formula	case	theory	remark	result
In-Ga-O in the amorphous phase (In:Ga at. ratio 1:5)	Ga atom (with a share of the trapped electrons; neighbours O at 1.89, 1.92 and 2.09 Å; nearest metal In at 2.66 Å; 2.71 Å from the defect) at interstitial H (charge -1; as a hydroxyl; nearest metals Ga at 2.5 Å, In at 2.7 Å, Ga at 2.7 Å, Ga at 2.9 Å and Ga at 2.9 Å)	r2SCAN	not checked against measurements; a learned potential made the glass; metals trap two of the electrons, and in HSE06 such forms are almost never as stable as charge +1; without the cell's charged background, about 0.2 eV higher per unit of positive charge; with the core hole its sign may differ	initial-state Ga 1s binding energy relative to the average for gallium in the defect-free film 0.26 eV; ΔE_B(Ga 1s, initial state) with respect to the same site in the defect-free cell 0.17 eV
MgO (magnesium oxide)	N substituting for O next to Al substituting for Mg, charge 0, atom: Mg with 1 N at 2.07 Å and 5 O at 2.11 to 2.14 Å, 2.1 Å from the defect	r2SCAN	-	ground-state partial charge on magnesium from Bader analysis 1.66 e; Bader charge difference Δq of Mg (defective minus pristine crystal) -0.01 e
amorphous mixed oxide of indium, gallium and zinc in the atomic proportions 2:1:3	In atom (with a share of the trapped electrons; neighbours O at 2.07, 2.11, 2.21 and 2.64 Å; nearest metal In at 2.74 Å; 3.52 Å from the defect) at interstitial H (charge -1; as a hydroxyl; nearest metals Zn at 2.4 Å, Zn at 2.5 Å, Ga at 2.5 Å, In at 2.8 Å and Ga at 3.0 Å)	LAK on r2SCAN geometries	such values missed their lab check, which had only other elements; a learned potential made the glass; metals trap two of the electrons, and in HSE06 such forms are almost never as stable as charge +1; includes a lasting rearrangement of the glass	¹¹⁵In NQCC (C_Q) -310 MHz; EFG asymmetry parameter η 0.81
gaseous SiMe3(nBu)	name: butyltrimethylsilane	G0W0@ωB97X-D3(BJ)//ωB97X-D3(BJ)	-	BE of occupied level 7 (levels counted from the highest, degeneracies grouped) 13.5 eV; BE of occupied level 8 (levels counted from the highest, degeneracies grouped) 13.6 eV; BE of occupied level 9 (levels counted from the highest, degeneracies grouped) 13.7 eV; BE of occupied level 10 (levels counted from the highest, degeneracies grouped) 14.2 eV; BE of occupied level 11 (levels counted from the highest, degeneracies grouped) 14.5 eV; BE of occupied level 12 (levels counted from the highest, degeneracies grouped) 14.8 eV
interstitial H near the interface of HfO2/SiO2 on Si(001)	0.5 Å into the amorphous SiO2 from interface 4, the lower (001) face of Si against SiO2, bonded to 1 O at charge +1, bonded to 1 Si at charge -1	HSE06	one site in one model; its depth differs with its charge; this method missed its lab check	trap energy E_T − E_V for the +1/-1 transition, referenced to the Si valence band 0.49 eV; energy from the +1/-1 defect level up to the conduction band minimum of silicon 0.63 eV; ε(+1/-1) − E_VBM, a-HfO2 3.71 eV; depth of the (+1/-1) defect level below the conduction band edge of amorphous HfO2 1.85 eV; ε(+1/-1) − E_VBM, a-SiO2 4.27 eV; depth of the (+1/-1) defect level below the conduction band edge of amorphous SiO2 3.20 eV
otherwise H-saturated Si(110) surface	gain peak (mostly the Ge-H stretch of GeH bonded to Ge and two Si) in the infrared difference spectrum (after less before, reacting groups only, field normal to the surface, 20 cm-1 line width) of the step AsH3(g) → AsH2* + H* (at two bonded surface atoms (bare Ge and bare Ge)), 1.3 nm² cell	r2SCAN+rVV10	the product may have lower forms	harmonic vibrational frequency 2060 cm^-1
the reaction SiCl4* → SiCl3* + Cl* on Ni(111)	-	rev-vdW-DF2	-	r(Cl···Si) of the scissile bond in the transition structure 2.09 Å; rigid-slab imaginary frequency at the first-order saddle point, given as a positive number 113 cm^-1; total net Bader charge of the adsorbed species in the TS geometry -0.10 e; zero-point energy contribution to the forward activation barrier -0.03 eV
amorphous HfO2 (6.7 OH per nm²) after substitution of Cl for OH at 3.3 per nm²	recoil ejection of Hf from the surface, kick along the outward normal to the Hf atom, which has 5 Hf-O and 2 Hf-Cl bonds to the surface and lies 3.39 Å below the highest atom, 1.19 nm² cell at 0 K, one trajectory after a recoil of 15.57 eV, the departing fragment being the kicked atoms with any ligands that hung on them, less any that have broken away	r2SCAN molecular dynamics	may be off, as the trajectory didn't conserve energy well; a learned potential made the glass	m_sph of the departing fragment at t = 166.49 fs 0.00 Bohr magnetons; m_sph of the departing fragment at t = 210.94 fs 0.00 Bohr magnetons; m_sph of the departing fragment at t = 257.84 fs 0.00 Bohr magnetons; m_sph of the departing fragment at t = 309.67 fs 0.00 Bohr magnetons; m_sph of the departing fragment at t = 404.06 fs 0.00 Bohr magnetons; m_sph of the departing fragment at t = 458.55 fs 0.00 Bohr magnetons